When AgCo$_{2}$Cu$_{2}$ (space group I4mm, #107) is calculated with PET-OMat-S (machine-learned potential), the elastic constant C$_{44}$ is 73.04 GPa, the isotropic Poisson ratio (VRH) is 0.334, the polycrystalline P-wave velocity is 4.714 km s⁻¹, the isotropic aggregate V$_{S}$ is 2.355 km s⁻¹ and the Debye temperature (elastic) is 337.5 K. When IrSbTe (space group Pmn2$_{1}$, #31) is calculated with MACE-MPA-0 (machine-learned potential), the G$_{H}$ is 63.95 GPa, the Young's modulus (Voigt–Reuss–Hill average) is 163.4 GPa, the isotropic Poisson ratio (VRH) is 0.278, the polycrystalline P-wave velocity is 4.469 km s⁻¹, the isotropic aggregate V$_{S}$ is 2.478 km s⁻¹ and the Debye temperature (elastic) is 287.0 K. When BaCd$_{5}$Mg$_{5}$Sr (space group Pmmm, #47) is calculated with GGA-PBEsol, the V/N is 25.7 Å3/atom. We ran GW (G0W0 from r2SCAN) on rock-salt KBr (space group Fm-3m) and found that its calculated E$_{g}$ (direct) is 7.363 eV. In experiments on it, the band gap is 7.5 eV (rock-salt, approximate).